crystal	case	method	remark	harmonic band position averaged over modes with intensities as weights [cm⁻¹]	harmonic vibrational frequency upon H-to-D isotopic substitution [cm⁻¹]
α-cristobalite SiO₂(101) slab bearing 4.9 single silanols (≡Si-OH) per square nanometer of surface	band of the umbrella of CH3 bonded to C (mixed with the wag of CH2 bonded to C and O; 3 modes per cell) at the reacting site after the step O-H* + Hf(OEt)4 → O-Hf(OEt)3* + EtOH, 1.6 nm² supercell	r2SCAN+rVV10	such values missed their lab check in r2SCAN+rVV10; the product may have lower forms	1377	1065